Relaxed structures from a DFT study of these cases:
- atomic N on the Si-terminated PtSi(011) surface; axes b < a < c, 1.3 N atoms/nm²
- subsurface interstitial N under the Si-terminated PtSi(011) surface; axes b < a < c, 1.3 N atoms/nm²
- inward diffusion of N at the Si-terminated PtSi(011) surface; axes b < a < c, 1.3 N atoms/nm²
- outward diffusion of N at the Si-terminated PtSi(011) surface; axes b < a < c, 1.3 N atoms/nm²
- the transition state for diffusion of N into the Si-terminated PtSi(011) surface; axes b < a < c, 1.3 N atoms/nm²

They can include metastable forms, forms that only their symmetry keeps from distorting, and reference structures, such as a clean host or a free molecule. Many lattices were held, and may come from another functional. Learned potentials proposed many of the starting structures, and made any amorphous part.

A slab (1 N, 32 Pt and 32 Si atoms), relaxed in rev-vdW-DF2 with the first 20 atoms held:
65
Lattice="8.9815 0 0 -1.863 8.7861 0 0 0 24.9" pbc="T T F"
Si 0.197 2.176 5.5
Si 5.962 3.749 5.5
Si 3.756 6.569 5.5
Si 0.54 8.143 5.5
Pt 2.426 1.629 6.359
Pt 6.959 1.682 6.359
Pt 5.985 6.022 6.359
Pt 1.537 6.075 6.359
Pt -0.69 4.241 6.709
Pt 3.758 4.189 6.709
Pt -1.664 8.582 6.709
Pt 2.869 8.634 6.709
Si 4.755 2.121 7.567
Si 1.539 3.695 7.567
Si -0.667 6.514 7.567
Si 5.098 8.088 7.567
Si 1.659 0.991 8.597
Si 7.425 2.565 8.597
Si 5.218 5.384 8.597
Si 2.002 6.958 8.597
Pt 3.855 0.46 9.511
Pt 8.409 0.502 9.501
Pt 2.972 4.916 9.517
Pt 7.42 4.865 9.505
Pt 5.186 3.047 9.799
Pt 0.722 3.081 9.786
Pt -0.223 7.429 9.829
Pt 4.278 7.459 9.796
Si 6.166 0.944 10.597
Si 2.971 2.57 10.621
Si 6.531 6.962 10.619
Si 0.754 5.349 10.661
Si -0.14 1.404 11.724
Si 6.606 4.237 11.726
Si 1.194 8.617 11.748
Si 3.412 5.798 11.757
Pt -0.142 3.7 12.572
Pt 3.431 8.073 12.635
Pt 4.394 3.762 12.672
Pt -1.027 8.198 12.743
Pt 6.644 1.839 12.754
Pt 2.142 1.946 12.775
Pt 5.735 6.344 12.779
Pt 1.21 6.284 12.855
Si 4.367 1.353 13.636
Si -1.022 5.841 13.705
Si 2.081 4.175 13.782
Si 5.652 8.588 13.84
Si 8.042 3.141 14.862
Si 4.752 4.78 14.91
Si 1.114 0.376 15.046
Si 2.594 7.558 15.081
Pt 5.694 2.652 15.264
Pt 0.257 7.005 15.62
Pt 4.855 7.01 15.577
Pt 3.408 0.817 15.704
Pt 1.277 2.709 15.723
Pt 7.061 5.216 15.799
Pt 2.546 5.194 15.927
Pt 7.845 0.844 16
Si 3.613 3.009 16.746
Si 0.271 4.729 16.788
Si 6.947 7.506 16.761
Si 5.806 1.719 17.447
N 4.451 2.465 18.154

A slab (1 N, 32 Pt and 32 Si atoms), relaxed in rev-vdW-DF2 with the first 20 atoms held:
65
Lattice="8.9815 0 0 -1.863 8.7861 0 0 0 24.9" pbc="T T F"
Si 0.197 2.176 5.5
Si 5.962 3.749 5.5
Si 3.756 6.569 5.5
Si 0.54 8.143 5.5
Pt 2.426 1.629 6.359
Pt 6.959 1.682 6.359
Pt 5.985 6.022 6.359
Pt 1.537 6.075 6.359
Pt -0.69 4.241 6.709
Pt 3.758 4.189 6.709
Pt -1.664 8.582 6.709
Pt 2.869 8.634 6.709
Si 4.755 2.121 7.567
Si 1.539 3.695 7.567
Si -0.667 6.514 7.567
Si 5.098 8.088 7.567
Si 1.659 0.991 8.597
Si 7.425 2.565 8.597
Si 5.218 5.384 8.597
Si 2.002 6.958 8.597
Pt 3.868 0.464 9.519
Pt 8.384 0.516 9.499
Pt 2.978 4.917 9.512
Pt 7.417 4.854 9.527
Pt 5.196 3.045 9.793
Pt 0.732 3.068 9.802
Pt -0.232 7.434 9.778
Pt 4.293 7.472 9.827
Si 6.164 0.96 10.649
Si 2.976 2.552 10.646
Si 0.748 5.35 10.619
Si 6.533 6.94 10.669
Si -0.151 1.425 11.725
Si 6.617 4.238 11.744
Si 3.429 5.847 11.733
Si 1.226 8.645 11.742
Pt -1.016 8.136 12.549
Pt -0.131 3.711 12.584
Pt 4.386 3.762 12.584
Pt 3.431 8.11 12.674
Pt 2.163 1.906 12.845
Pt 1.21 6.286 12.794
Pt 6.625 1.886 12.851
Pt 5.72 6.297 12.902
Si 2.116 4.179 13.724
Si -0.993 5.851 13.733
Si 4.408 1.474 13.793
Si 5.726 8.57 13.763
Si 1.201 0.332 14.867
Si 7.966 3.132 14.854
Si 4.76 4.743 14.909
Si 2.556 7.531 14.926
Pt 1.253 2.675 15.603
Pt 0.277 6.983 15.605
Pt 5.654 2.651 15.666
Pt 4.797 7.068 15.744
Pt 2.513 5.221 15.818
Pt 7.032 5.211 15.817
Pt 3.455 0.818 15.882
Pt 8.009 0.766 15.855
Si 7.083 7.491 16.725
Si 3.462 3.119 16.755
Si 0.282 4.677 16.771
Si 5.523 0.119 17.099
N 6.583 1.464 17.243

A slab (1 N, 32 Pt and 32 Si atoms), relaxed in rev-vdW-DF2 with the first 20 atoms held:
65
Lattice="8.9815 0 0 -1.863 8.7861 0 0 0 24.9" pbc="T T F"
Si 0.197 2.176 5.5
Si 5.962 3.749 5.5
Si 3.756 6.569 5.5
Si 0.54 8.143 5.5
Pt 2.426 1.629 6.359
Pt 6.959 1.682 6.359
Pt 5.985 6.022 6.359
Pt 1.537 6.075 6.359
Pt -0.69 4.241 6.709
Pt 3.758 4.189 6.709
Pt -1.664 8.582 6.709
Pt 2.869 8.634 6.709
Si 4.755 2.121 7.567
Si 1.539 3.695 7.567
Si -0.667 6.514 7.567
Si 5.098 8.088 7.567
Si 1.659 0.991 8.597
Si 7.425 2.565 8.597
Si 5.218 5.384 8.597
Si 2.002 6.958 8.597
Pt 8.393 0.521 9.514
Pt 2.97 4.906 9.492
Pt 7.417 4.863 9.549
Pt 3.853 0.462 9.562
Pt -0.226 7.442 9.734
Pt 5.182 3.044 9.762
Pt 0.727 3.067 9.823
Pt 4.289 7.46 9.819
Si 6.16 0.959 10.609
Si 0.741 5.356 10.595
Si 2.965 2.554 10.667
Si 6.542 6.969 10.678
Si 3.41 5.86 11.72
Si -0.151 1.411 11.773
Si 6.616 4.254 11.756
Si 1.176 8.642 11.791
Pt 4.363 3.77 12.529
Pt -1.072 8.086 12.531
Pt 3.422 8.125 12.649
Pt -0.169 3.692 12.674
Pt 1.183 6.27 12.747
Pt 2.115 1.909 12.831
Pt 6.574 1.899 12.763
Pt 5.696 6.306 12.912
Si 4.356 1.483 13.728
Si 2.106 4.171 13.696
Si 5.772 8.62 13.726
Si -1.016 5.88 13.755
Si 4.766 4.787 14.814
Si 7.994 3.161 14.942
Si 2.541 7.621 14.911
Pt 0.3 7.044 15.469
Pt 5.663 2.681 15.556
Pt 2.552 5.258 15.745
Pt 4.796 7.11 15.697
Pt 7.912 0.904 15.771
Pt 1.26 2.701 15.756
Pt 3.455 0.921 15.894
Pt 7.017 5.25 15.881
Si 1.215 0.341 16.503
Si 5.698 0.406 16.715
Si 0.317 4.835 16.684
Si 3.563 3.265 16.817
Si 6.753 7.29 17.046
N -1.374 8.446 17.919

A slab (1 N, 32 Pt and 32 Si atoms), relaxed in rev-vdW-DF2 with the first 20 atoms held:
65
Lattice="8.9815 0 0 -1.863 8.7861 0 0 0 24.9" pbc="T T F"
Si 0.197 2.176 5.5
Si 5.962 3.749 5.5
Si 3.756 6.569 5.5
Si 0.54 8.143 5.5
Pt 2.426 1.629 6.359
Pt 6.959 1.682 6.359
Pt 5.985 6.022 6.359
Pt 1.537 6.075 6.359
Pt -0.69 4.241 6.709
Pt 3.758 4.189 6.709
Pt -1.664 8.582 6.709
Pt 2.869 8.634 6.709
Si 4.755 2.121 7.567
Si 1.539 3.695 7.567
Si -0.667 6.514 7.567
Si 5.098 8.088 7.567
Si 1.659 0.991 8.597
Si 7.425 2.565 8.597
Si 5.218 5.384 8.597
Si 2.002 6.958 8.597
Pt 3.879 0.488 9.497
Pt 8.381 0.51 9.494
Pt 2.975 4.932 9.527
Pt 7.388 4.868 9.593
Pt -0.197 7.415 9.683
Pt 5.214 3.028 9.809
Pt 0.705 3.094 9.798
Pt 4.293 7.474 9.832
Si 2.969 2.595 10.624
Si 6.185 0.948 10.686
Si 0.688 5.351 10.709
Si 6.505 6.919 10.77
Si -0.172 1.533 11.687
Si 1.303 8.72 11.722
Si 6.574 4.288 11.846
Si 3.3 5.832 11.781
Pt -0.929 8.303 12.118
Pt 4.325 3.734 12.607
Pt -0.236 3.67 12.666
Pt 3.36 8.091 12.733
Pt 2.178 1.99 12.794
Pt 6.644 1.796 12.918
Pt 1.038 6.26 12.906
Pt 5.547 6.202 12.966
Si 4.346 1.475 13.765
Si 1.973 4.18 13.763
Si -1.184 6.572 13.983
Si 5.547 8.506 14.048
N -1.652 8.366 14.086
Si 4.645 4.797 14.921
Si 7.83 3.196 14.962
Si 2.377 7.551 15.024
Si 0.972 0.348 15.507
Pt 5.539 2.664 15.625
Pt 1.113 2.714 15.714
Pt 3.301 0.889 15.829
Pt 2.388 5.246 15.834
Pt 4.657 7.107 15.844
Pt 6.895 5.312 15.853
Pt 0.198 7.012 16.061
Pt 7.68 0.96 16.181
Si 3.394 3.205 16.775
Si 5.452 0.38 16.942
Si 0.129 4.692 16.862
Si 6.808 7.523 17.107

A slab (1 N, 32 Pt and 32 Si atoms), relaxed in rev-vdW-DF2 with the first 20 atoms held:
65
Lattice="8.9815 0 0 -1.863 8.7861 0 0 0 24.9" pbc="T T F"
Si 0.197 2.176 5.5
Si 5.962 3.749 5.5
Si 3.756 6.569 5.5
Si 0.54 8.143 5.5
Pt 2.426 1.629 6.359
Pt 6.959 1.682 6.359
Pt 5.985 6.022 6.359
Pt 1.537 6.075 6.359
Pt -0.69 4.241 6.709
Pt 3.758 4.189 6.709
Pt -1.664 8.582 6.709
Pt 2.869 8.634 6.709
Si 4.755 2.121 7.567
Si 1.539 3.695 7.567
Si -0.667 6.514 7.567
Si 5.098 8.088 7.567
Si 1.659 0.991 8.597
Si 7.425 2.565 8.597
Si 5.218 5.384 8.597
Si 2.002 6.958 8.597
Pt 3.84 0.439 9.534
Pt 8.351 0.517 9.539
Pt 2.957 4.937 9.543
Pt 0.77 3.018 9.685
Pt 5.127 3.05 9.738
Pt 7.382 4.783 9.773
Pt -0.309 7.449 9.768
Pt 4.283 7.464 9.796
Si 6.102 0.965 10.556
Si 0.747 5.425 10.573
Si 2.949 2.558 10.676
Si 6.486 6.895 10.684
Si 1.059 8.654 11.736
Si 8.632 1.505 11.774
Si 3.323 5.847 11.778
Pt 0.139 3.802 12.186
Si 6.629 4.16 12.167
Pt -1.197 8.196 12.596
Pt 6.347 1.782 12.731
Pt 4.265 3.808 12.708
Pt 3.223 8.099 12.679
Pt 2.073 1.898 12.871
Pt 1.109 6.363 12.873
Pt 5.567 6.38 12.855
N 7.679 4.33 13.679
Si 5.504 8.623 13.705
Si 4.243 1.49 13.826
Si 1.964 4.202 13.772
Si -1.151 6.09 13.984
Si 1.011 0.483 14.923
Si 2.306 7.643 14.946
Si 4.588 4.878 15.025
Si 7.684 3.404 15.204
Pt 4.596 7.237 15.647
Pt 7.72 1.013 15.717
Pt 1.033 2.827 15.692
Pt 5.451 2.724 15.755
Pt 2.3 5.353 15.839
Pt 0.06 7.135 15.776
Pt 3.222 0.97 15.895
Pt 6.731 5.487 16.155
Si 5.49 0.426 16.79
Si 3.246 3.273 16.863
Si 0.08 4.858 16.905
Si 6.806 7.812 16.905

A slab (1 N, 32 Pt and 32 Si atoms), relaxed in rev-vdW-DF2 with the first 20 atoms held:
65
Lattice="8.9815 0 0 -1.863 8.7861 0 0 0 24.9" pbc="T T F"
Si 0.197 2.176 5.5
Si 5.962 3.749 5.5
Si 3.756 6.569 5.5
Si 0.54 8.143 5.5
Pt 2.426 1.629 6.359
Pt 6.959 1.682 6.359
Pt 5.985 6.022 6.359
Pt 1.537 6.075 6.359
Pt -0.69 4.241 6.709
Pt 3.758 4.189 6.709
Pt -1.664 8.582 6.709
Pt 2.869 8.634 6.709
Si 4.755 2.121 7.567
Si 1.539 3.695 7.567
Si -0.667 6.514 7.567
Si 5.098 8.088 7.567
Si 1.659 0.991 8.597
Si 7.425 2.565 8.597
Si 5.218 5.384 8.597
Si 2.002 6.958 8.597
Pt 3.864 0.475 9.516
Pt 8.396 0.522 9.503
Pt 2.986 4.921 9.523
Pt 7.402 4.858 9.556
Pt -0.212 7.412 9.736
Pt 5.204 3.036 9.806
Pt 0.705 3.088 9.804
Pt 4.285 7.489 9.813
Si 2.97 2.582 10.598
Si 6.179 0.958 10.665
Si 0.743 5.352 10.669
Si 6.511 6.936 10.652
Si 1.205 8.669 11.739
Si -0.167 1.445 11.774
Si 6.598 4.278 11.792
Si 3.395 5.868 11.753
Pt -1.012 8.063 12.3
Pt 4.369 3.815 12.632
Pt 2.148 2.005 12.731
Pt -0.197 3.716 12.705
Pt 3.394 8.151 12.673
Pt 6.585 1.891 12.852
Pt 1.2 6.281 12.869
Pt 5.664 6.331 12.885
Si 4.327 1.509 13.721
Si 2.039 4.163 13.801
Si -1.032 5.957 13.781
N 0.095 0.127 14.002
Si 5.518 8.632 14.05
Si 4.665 4.823 14.901
Si 7.86 3.157 15.026
Si 2.4 7.592 14.967
Si 0.965 0.417 15.456
Pt 5.544 2.681 15.623
Pt 3.304 0.92 15.782
Pt 1.148 2.772 15.838
Pt 2.414 5.297 15.847
Pt 6.902 5.311 15.833
Pt 0.17 7.031 15.83
Pt 4.682 7.131 15.753
Pt 7.662 0.968 16.284
Si 3.436 3.242 16.796
Si 5.422 0.386 16.943
Si 0.152 4.792 16.878
Si 6.856 7.532 16.96

A slab (1 N, 32 Pt and 32 Si atoms), relaxed in rev-vdW-DF2 with the first 20 atoms held:
65
Lattice="8.9815 0 0 -1.863 8.7861 0 0 0 24.9" pbc="T T F"
Si 0.197 2.176 5.5
Si 5.962 3.749 5.5
Si 3.756 6.569 5.5
Si 0.54 8.143 5.5
Pt 2.426 1.629 6.359
Pt 6.959 1.682 6.359
Pt 5.985 6.022 6.359
Pt 1.537 6.075 6.359
Pt -0.69 4.241 6.709
Pt 3.758 4.189 6.709
Pt -1.664 8.582 6.709
Pt 2.869 8.634 6.709
Si 4.755 2.121 7.567
Si 1.539 3.695 7.567
Si -0.667 6.514 7.567
Si 5.098 8.088 7.567
Si 1.659 0.991 8.597
Si 7.425 2.565 8.597
Si 5.218 5.384 8.597
Si 2.002 6.958 8.597
Pt 3.861 0.455 9.511
Pt 8.397 0.518 9.482
Pt 2.968 4.911 9.497
Pt 7.422 4.852 9.543
Pt 5.187 3.045 9.788
Pt 0.732 3.071 9.823
Pt -0.243 7.439 9.798
Pt 4.292 7.456 9.812
Si 6.167 0.95 10.605
Si 2.979 2.549 10.636
Si 0.725 5.344 10.62
Si 6.527 6.943 10.675
Si -0.16 1.453 11.716
Si 3.433 5.82 11.726
Si 1.201 8.633 11.742
Si 6.65 4.245 11.769
Pt 4.417 3.728 12.604
Pt -1.048 8.149 12.604
Pt 3.435 8.088 12.62
Pt 6.62 1.848 12.832
Pt 2.102 1.919 12.804
Pt -0.214 3.705 12.848
Pt 1.175 6.257 12.774
Pt 5.74 6.304 12.929
Si 4.381 1.454 13.717
Si 2.151 4.196 13.694
Si 5.707 8.594 13.801
Si -0.985 5.903 13.881
Si 4.948 4.759 14.797
Si 1.243 0.34 14.874
Si 7.606 2.906 14.895
Si 2.67 7.534 14.871
Pt 1.138 2.742 15.541
N 6.264 3.854 15.588
Pt 0.5 7.043 15.648
Pt 4.892 7.06 15.67
Pt 3.448 0.827 15.805
Pt 2.737 5.115 15.812
Pt 8.019 0.791 15.959
Pt 7.274 5.599 16.2
Si 0.447 4.772 16.702
Pt 5.614 2.27 16.807
Si 3.378 3.025 16.803
Si 5.747 0.023 16.883
Si -1.609 7.779 17.012

A slab (1 N, 32 Pt and 32 Si atoms), relaxed in rev-vdW-DF2 with the first 20 atoms held:
65
Lattice="8.9815 0 0 -1.863 8.7861 0 0 0 24.9" pbc="T T F"
Si 0.197 2.176 5.5
Si 5.962 3.749 5.5
Si 3.756 6.569 5.5
Si 0.54 8.143 5.5
Pt 2.426 1.629 6.359
Pt 6.959 1.682 6.359
Pt 5.985 6.022 6.359
Pt 1.537 6.075 6.359
Pt -0.69 4.241 6.709
Pt 3.758 4.189 6.709
Pt -1.664 8.582 6.709
Pt 2.869 8.634 6.709
Si 4.755 2.121 7.567
Si 1.539 3.695 7.567
Si -0.667 6.514 7.567
Si 5.098 8.088 7.567
Si 1.659 0.991 8.597
Si 7.425 2.565 8.597
Si 5.218 5.384 8.597
Si 2.002 6.958 8.597
Pt 8.431 0.499 9.416
Pt 3.828 0.508 9.468
Pt 2.992 4.91 9.515
Pt 7.392 4.872 9.518
Pt 0.707 3.094 9.792
Pt -0.223 7.42 9.812
Pt 4.275 7.504 9.794
Pt 5.26 2.995 9.933
Si 6.52 6.982 10.637
Si 2.989 2.602 10.654
Si 0.731 5.357 10.679
Si 6.171 0.899 10.796
Si 0.013 1.594 11.636
Si 3.351 5.829 11.726
Si 1.128 8.687 11.686
Si 6.564 4.289 11.792
N 7.348 1.191 12.109
Pt -0.126 3.919 12.621
Pt 3.248 8.092 12.587
Pt -1.021 8.221 12.62
Pt 4.305 3.871 12.718
Pt 5.662 6.423 12.812
Pt 2.144 1.979 12.852
Pt 1.179 6.316 12.882
Si 5.479 8.755 13.479
Pt 6.599 2.54 13.57
Si 4.477 1.446 13.663
Si 2.08 4.237 13.81
Si -1.089 5.959 13.767
Si 1.128 0.471 14.866
Si 2.459 7.633 14.906
Si 4.69 4.815 15.021
Si 7.953 3.349 15.338
Pt 0.193 7.159 15.635
Pt 4.717 7.165 15.611
Pt 7.825 0.924 15.668
Pt 3.433 0.991 15.746
Pt 1.244 2.763 15.672
Pt 2.403 5.364 15.887
Pt 6.932 5.448 15.9
Pt 5.597 2.823 16.09
Si 5.624 0.409 16.726
Si 6.964 7.747 16.751
Si 3.354 3.301 16.857
Si 0.22 4.987 16.973

A slab (1 N, 32 Pt and 32 Si atoms), relaxed in rev-vdW-DF2 with the first 20 atoms held:
65
Lattice="8.9815 0 0 -1.863 8.7861 0 0 0 24.9" pbc="T T F"
Si 0.197 2.176 5.5
Si 5.962 3.749 5.5
Si 3.756 6.569 5.5
Si 0.54 8.143 5.5
Pt 2.426 1.629 6.359
Pt 6.959 1.682 6.359
Pt 5.985 6.022 6.359
Pt 1.537 6.075 6.359
Pt -0.69 4.241 6.709
Pt 3.758 4.189 6.709
Pt -1.664 8.582 6.709
Pt 2.869 8.634 6.709
Si 4.755 2.121 7.567
Si 1.539 3.695 7.567
Si -0.667 6.514 7.567
Si 5.098 8.088 7.567
Si 1.659 0.991 8.597
Si 7.425 2.565 8.597
Si 5.218 5.384 8.597
Si 2.002 6.958 8.597
Pt 8.415 0.492 9.409
Pt 3.837 0.455 9.529
Pt 7.406 4.832 9.567
Pt 2.961 4.964 9.576
Pt 0.753 3.109 9.82
Pt 5.128 3.066 9.753
Pt -0.272 7.425 9.824
Pt 4.318 7.467 9.83
Si 6.111 0.93 10.596
Si 2.98 2.594 10.658
Si 0.745 5.399 10.714
Si 6.522 6.893 10.711
Si -0.115 1.587 11.633
N 7.118 1.883 11.695
Si 6.751 3.71 11.731
Si 1.123 8.646 11.741
Si 3.487 5.859 11.799
Pt 3.381 8.174 12.639
Pt -1.151 8.293 12.635
Pt 0.008 3.925 12.697
Pt 2.13 1.986 12.824
Pt 4.504 3.849 12.754
Pt 1.266 6.4 12.91
Pt 5.759 6.382 12.935
Si 4.265 1.417 13.71
Pt 6.527 1.94 13.705
Si 2.237 4.257 13.809
Si -0.996 5.902 13.768
Si 5.606 8.541 13.891
Si 1.217 0.433 14.944
Si 4.839 4.754 15.04
Si 2.599 7.608 14.989
Si 8.025 3.264 15.073
Pt 1.325 2.747 15.678
Pt 0.301 7.095 15.653
Pt 4.858 7.113 15.775
Pt 3.505 0.932 15.882
Pt 2.536 5.318 15.917
Pt 7.067 5.332 15.921
Pt 7.982 0.896 15.961
Pt 5.731 2.734 16.151
Si 5.731 0.375 16.914
Si 3.482 3.257 16.873
Si 0.326 4.826 16.884
Si 7.138 7.639 16.856

A slab (1 N, 32 Pt and 32 Si atoms), relaxed in rev-vdW-DF2 with the first 20 atoms held:
65
Lattice="8.9815 0 0 -1.863 8.7861 0 0 0 24.9" pbc="T T F"
Si 0.197 2.176 5.5
Si 5.962 3.749 5.5
Si 3.756 6.569 5.5
Si 0.54 8.143 5.5
Pt 2.426 1.629 6.359
Pt 6.959 1.682 6.359
Pt 5.985 6.022 6.359
Pt 1.537 6.075 6.359
Pt -0.69 4.241 6.709
Pt 3.758 4.189 6.709
Pt -1.664 8.582 6.709
Pt 2.869 8.634 6.709
Si 4.755 2.121 7.567
Si 1.539 3.695 7.567
Si -0.667 6.514 7.567
Si 5.098 8.088 7.567
Si 1.659 0.991 8.597
Si 7.425 2.565 8.597
Si 5.218 5.384 8.597
Si 2.002 6.958 8.597
Pt 3.859 0.494 9.489
Pt 7.435 4.842 9.491
Pt 2.964 4.903 9.46
Pt 8.414 0.526 9.553
Pt 5.22 3.03 9.808
Pt 0.717 3.073 9.839
Pt -0.217 7.419 9.79
Pt 4.271 7.513 9.802
Si 6.531 6.941 10.599
Si 6.207 0.967 10.716
Si 2.99 2.599 10.664
Si 0.714 5.344 10.652
Si 6.572 4.17 11.73
Si 3.268 5.812 11.675
Si 1.331 8.727 11.716
Si -0.1 1.523 11.775
Pt -0.794 8.406 12.531
Pt 5.414 6.069 12.566
Pt 4.326 3.655 12.659
Pt -0.239 3.788 12.716
Pt 1.132 6.277 12.81
Pt 3.419 8.139 12.767
Pt 6.744 1.826 12.922
Pt 2.198 2.035 12.897
N 6.802 7.254 13.584
Si 4.452 1.477 13.789
Si 2.1 4.261 13.794
Si -0.95 6.104 14.077
Si 5.476 8.28 14.098
Si 4.86 4.913 14.915
Si 1.28 0.439 14.955
Si 8.003 3.244 15.009
Si 2.62 7.61 15.075
Pt 5.739 2.687 15.64
Pt 1.309 2.77 15.702
Pt 7.989 0.915 15.86
Pt 3.494 0.955 15.899
Pt 2.565 5.316 15.887
Pt 0.345 7.094 15.855
Pt 7.041 5.284 16.062
Pt 4.833 7.117 16.119
Si 3.586 3.271 16.766
Si 5.71 0.499 16.91
Si 0.345 4.751 16.898
Si 7.138 7.668 16.965

A slab (1 N, 32 Pt and 32 Si atoms), relaxed in rev-vdW-DF2 with the first 20 atoms held:
65
Lattice="8.9815 0 0 -1.863 8.7861 0 0 0 24.9" pbc="T T F"
Si 0.197 2.176 5.5
Si 5.962 3.749 5.5
Si 3.756 6.569 5.5
Si 0.54 8.143 5.5
Pt 2.426 1.629 6.359
Pt 6.959 1.682 6.359
Pt 5.985 6.022 6.359
Pt 1.537 6.075 6.359
Pt -0.69 4.241 6.709
Pt 3.758 4.189 6.709
Pt -1.664 8.582 6.709
Pt 2.869 8.634 6.709
Si 4.755 2.121 7.567
Si 1.539 3.695 7.567
Si -0.667 6.514 7.567
Si 5.098 8.088 7.567
Si 1.659 0.991 8.597
Si 7.425 2.565 8.597
Si 5.218 5.384 8.597
Si 2.002 6.958 8.597
Pt 3.855 0.46 9.506
Pt 8.404 0.509 9.492
Pt 2.965 4.915 9.51
Pt 7.411 4.839 9.563
Pt 5.162 3.046 9.754
Pt 0.741 3.075 9.832
Pt -0.243 7.413 9.814
Pt 4.276 7.473 9.783
Si 6.172 0.962 10.595
Si 2.969 2.548 10.659
Si 0.738 5.34 10.703
Si 6.519 6.954 10.669
Si -0.097 1.435 11.705
Si 6.585 4.176 11.731
Si 3.431 5.836 11.722
Si 1.228 8.639 11.723
Pt 4.394 3.752 12.607
Pt 3.402 8.177 12.62
Pt 6.666 1.86 12.747
Pt -0.976 8.207 12.665
Pt 0.088 3.537 12.798
Pt 5.544 6.443 12.822
Pt 2.28 1.866 12.895
Pt 1.315 6.313 12.876
N 7.473 4.915 12.963
Si 4.496 1.471 13.774
Si 2.212 4.186 13.794
Si 5.749 8.62 13.761
Si -0.911 6.166 13.928
Si 4.883 4.768 14.914
Si 1.308 0.355 14.99
Si 2.645 7.55 14.952
Si 8.095 3.167 15.052
Pt 5.813 2.63 15.631
Pt 1.412 2.689 15.711
Pt 4.925 7.089 15.651
Pt 0.401 7.022 15.798
Pt 3.576 0.868 15.874
Pt 8.034 0.857 15.866
Pt 2.637 5.249 15.87
Pt 7.117 5.289 15.953
Si 5.803 0.329 16.801
Si 3.631 3.184 16.831
Si 0.4 4.713 16.86
Si 7.12 7.578 16.898

A slab (1 N, 32 Pt and 32 Si atoms), relaxed in rev-vdW-DF2 with the first 20 atoms held:
65
Lattice="8.9815 0 0 -1.863 8.7861 0 0 0 24.9" pbc="T T F"
Si 0.197 2.176 5.5
Si 5.962 3.749 5.5
Si 3.756 6.569 5.5
Si 0.54 8.143 5.5
Pt 2.426 1.629 6.359
Pt 6.959 1.682 6.359
Pt 5.985 6.022 6.359
Pt 1.537 6.075 6.359
Pt -0.69 4.241 6.709
Pt 3.758 4.189 6.709
Pt -1.664 8.582 6.709
Pt 2.869 8.634 6.709
Si 4.755 2.121 7.567
Si 1.539 3.695 7.567
Si -0.667 6.514 7.567
Si 5.098 8.088 7.567
Si 1.659 0.991 8.597
Si 7.425 2.565 8.597
Si 5.218 5.384 8.597
Si 2.002 6.958 8.597
Pt 7.448 4.828 9.415
Pt 3.868 0.448 9.515
Pt 8.347 0.543 9.469
Pt 2.954 4.937 9.519
Pt 0.744 3.072 9.813
Pt 5.168 3.06 9.793
Pt -0.266 7.442 9.791
Pt 4.349 7.412 9.931
Si 0.709 5.353 10.635
Si 6.124 0.928 10.652
Si 2.96 2.566 10.679
Si 6.588 6.957 10.794
Si 6.495 4.052 11.635
Si -0.213 1.487 11.687
Si 1.18 8.692 11.726
Si 3.354 5.869 11.792
N 6.551 5.747 12.107
Pt -0.203 3.686 12.621
Pt 4.193 3.707 12.623
Pt -1.051 8.323 12.59
Pt 3.293 8.165 12.718
Pt 6.559 1.886 12.848
Pt 1.078 6.308 12.811
Pt 2.119 1.932 12.882
Si -1.24 6.003 13.478
Pt 5.078 6.204 13.568
Si 5.703 8.506 13.662
Si 4.339 1.482 13.811
Si 1.993 4.223 13.765
Si 1.095 0.404 14.909
Si 7.823 3.191 14.866
Si 2.454 7.594 15.022
Si 4.561 4.705 15.33
Pt 1.087 2.719 15.636
Pt 0.159 7.079 15.612
Pt 5.607 2.603 15.671
Pt 6.906 5.333 15.668
Pt 7.796 0.829 15.751
Pt 3.304 0.932 15.888
Pt 2.297 5.269 15.894
Pt 4.588 7.117 16.091
Si 6.955 7.591 16.726
Si 0.053 4.761 16.751
Si 5.519 0.426 16.859
Si 3.216 3.146 16.972

A slab (1 N, 32 Pt and 32 Si atoms), relaxed in rev-vdW-DF2 with the first 20 atoms held:
65
Lattice="8.9815 0 0 -1.863 8.7861 0 0 0 24.9" pbc="T T F"
Si 0.197 2.176 5.5
Si 5.962 3.749 5.5
Si 3.756 6.569 5.5
Si 0.54 8.143 5.5
Pt 2.426 1.629 6.359
Pt 6.959 1.682 6.359
Pt 5.985 6.022 6.359
Pt 1.537 6.075 6.359
Pt -0.69 4.241 6.709
Pt 3.758 4.189 6.709
Pt -1.664 8.582 6.709
Pt 2.869 8.634 6.709
Si 4.755 2.121 7.567
Si 1.539 3.695 7.567
Si -0.667 6.514 7.567
Si 5.098 8.088 7.567
Si 1.659 0.991 8.597
Si 7.425 2.565 8.597
Si 5.218 5.384 8.597
Si 2.002 6.958 8.597
Pt 3.85 0.463 9.506
Pt 8.41 0.513 9.509
Pt 7.415 4.841 9.548
Pt 2.967 4.916 9.515
Pt 0.746 3.081 9.827
Pt 5.167 3.051 9.76
Pt -0.238 7.408 9.833
Pt 4.264 7.481 9.771
Si 6.17 0.962 10.609
Si 6.51 6.96 10.633
Si 2.973 2.553 10.654
Si 0.748 5.341 10.718
Si -0.089 1.419 11.719
Si 6.637 4.095 11.714
Si 3.451 5.835 11.725
Si 1.246 8.645 11.73
Pt 4.414 3.762 12.611
Pt 3.437 8.171 12.618
Pt 0.074 3.552 12.739
Pt -0.938 8.233 12.731
Pt 6.678 1.853 12.78
Pt 5.589 6.437 12.797
Pt 2.293 1.897 12.885
N 7.392 5.05 12.885
Pt 1.339 6.331 12.893
Si 4.498 1.471 13.774
Si 2.208 4.197 13.789
Si 5.768 8.6 13.78
Si -0.84 6.134 13.94
Si 4.896 4.764 14.913
Si 1.322 0.347 15.026
Si 8.116 3.161 15.017
Si 2.666 7.542 14.967
Pt 5.828 2.632 15.636
Pt 1.426 2.681 15.708
Pt 4.954 7.077 15.653
Pt 0.421 7.022 15.841
Pt 3.597 0.862 15.876
Pt 8.045 0.862 15.878
Pt 2.647 5.241 15.878
Pt 7.148 5.272 15.941
Si 5.823 0.331 16.811
Si 3.65 3.181 16.82
Si 0.414 4.697 16.878
Si 7.133 7.567 16.904
